Simulation summary

h-BN [No. 194], tantalum substitutional on boron (Ta(B))
functional: HSE06 hybrid DFT
luminescence band width at 300 K for capture of a hole by the defect with charge 0: 0.58 eV

molybdenite (MoS2) [No. 194], potassium substitutional on molybdenum (K(Mo))
functional: DD-RSH-CAM
remark: not converged with the cell's size; a lower state may be missing
full width at half maximum of the emission band at 300 K for electron capture at charge -1: 0.23 eV

ordered In0.75Al0.25As [No. 215], tantalum substitutional on indium (Ta(In)), alloy with ordered site occupancies
functional: HSE06 hybrid DFT
full width at half maximum of the emission band at 300 K for electron capture at charge +2: 0.18 eV

cristobalite-like GeSe2 [No. 122], titanium substitutional on germanium (Ti(Ge))
functional: DD-RSH-CAM
remark: this method missed its lab check on levels
luminescence band width at 300 K for capture of a hole by the defect with charge -1: 0.32 eV

FeSi-type RuSi, zinc interstitial defect (Zn(i))
functional: HSE06 hybrid DFT
remark: an unsure finite-size correction; a lower state may be missing; a less sure level; a charge may not be stable; this method missed its lab check on levels
full width at half maximum of the emission band at 300 K for electron capture at charge +2: 0.16 eV

beta-SiC, scandium substitutional on silicon (Sc(Si))
functional: DD-RSH-CAM
remark: this method missed its lab check on levels
full width at half maximum of the emission band at 300 K for electron capture at charge 0: 0.49 eV

Si2CN4 [No. 41], antimony substitutional on silicon (Sb(Si))
functional: HSE06 hybrid DFT
remark: a charge may not be stable; this method missed its lab check on levels
full width at half maximum of the emission band at 300 K for electron capture at charge 0: 0.80 eV

zinc-blende InP [F-43m], Ti on In's site
functional: DD-RSH-CAM
remark: this method missed its lab check on levels
full width at half maximum of the emission band at 300 K for electron capture at charge +1: 0.27 eV

ZnSe (zinc selenide), tungsten interstitial defect (W(i))
functional: HSE06 hybrid DFT
remark: a lower state may be missing; this method missed its lab check on levels
luminescence band width at 300 K for capture of a hole by the defect with charge +1: 0.30 eV

YAl3N4 (yttrium aluminum nitride) [No. 8], zinc substitutional on aluminum (Zn(Al)), chemically ordered alloy, 2a site, 4 N neighbors, mean bond length 1.96 Å
functional: DD-RSH-CAM
remark: this method missed its lab check on levels
full width at half maximum of the emission band at 300 K for electron capture at charge 0: 0.56 eV

cubic diamond (C), substitutional magnesium dopant (Mg(C))
functional: HSE06 hybrid DFT
luminescence band width at 300 K for capture of a hole by the defect with charge -2: 0.29 eV

sinoite (Si2ON2), rhenium substitutional on silicon (Re(Si))
functional: DD-RSH-CAM
full width at half maximum of the emission band at 300 K for electron capture at charge +1: 0.73 eV

ordered Sc0.125Al0.875N [No. 8], titanium interstitial defect (Ti(i)), alloy with ordered site occupancies
functional: DD-RSH-CAM
remark: a lower state may be missing; this method missed its lab check on levels
full width at half maximum of the emission band at 300 K for electron capture at charge +3: 0.67 eV

wurtzite ZnO [P63mc], Co on Zn's site
functional: DD-RSH-CAM
remark: this method missed its lab check on levels
luminescence band width at 300 K for capture of a hole by the defect with charge 0: 0.70 eV

sapphire (Al2O3), beryllium substitutional on aluminum (Be(Al))
functional: HSE06 hybrid DFT
remark: not checked against measurements
full width at half maximum of the emission band at 300 K for electron capture at charge 0: 0.82 eV

α-Ga2O3 [R-3c], Gd on Ga's site
functional: DD-RSH-CAM
full width at half maximum of the emission band at 300 K for electron capture at charge +1: 0.79 eV

GaAs (gallium arsenide), titanium substitutional on gallium (Ti(Ga))
functional: HSE06 hybrid DFT
remark: this method missed its lab check on levels
full width at half maximum of the emission band at 300 K for electron capture at charge +1: 0.21 eV

α-GeSe [No. 62], gallium substitutional on germanium (Ga(Ge))
functional: HSE06 hybrid DFT
remark: a charge may not be stable; not checked against measurements
full width at half maximum of the emission band at 300 K for electron capture at charge 0: 0.34 eV

rhombohedral BaTiO3 [No. 160], gallium substitutional on titanium (Ga(Ti))
functional: DD-RSH-CAM
remark: a charge may not be stable; this method missed its lab check on levels
full width at half maximum of the emission band at 300 K for electron capture at charge 0: 0.68 eV

c-BP, ruthenium interstitial defect (Ru(i))
functional: HSE06 hybrid DFT
remark: a lower state may be missing; this method missed its lab check on levels
full width at half maximum of the emission band at 300 K for electron capture at charge +1: 0.30 eV

ordered Ga0.125Al0.875N [No. 8], zinc substitutional on aluminum (Zn(Al)), chemically ordered alloy, 2a site, 4 N neighbors, mean bond length 1.90 Å
functional: DD-RSH-CAM
remark: a lower state may be missing; this method missed its lab check on levels
full width at half maximum of the emission band at 300 K for electron capture at charge 0: 0.61 eV

monoclinic HfO2 [No. 14], bromine substitutional on oxygen (Br(O)), Wyckoff position 4e, coordinated by 3 Hf and 1 O at an average distance of 2.19 Å
functional: DD-RSH-CAM
remark: a lower state may be missing; this method missed its lab check on levels
luminescence band width at 300 K for capture of a hole by the defect with charge 0: 0.63 eV

ZnInGaO4 (zinc indium gallium oxide) [No. 160], cobalt substitutional on gallium (Co(Ga))
functional: HSE06 hybrid DFT
remark: this method missed its lab check on levels
luminescence band width at 300 K for capture of a hole by the defect with charge -1: 0.67 eV

β-Si3N4 [No. 176], barium substitutional on silicon (Ba(Si))
functional: DD-RSH-CAM
remark: a charge may not be stable
full width at half maximum of the emission band at 300 K for electron capture at charge -1: 0.76 eV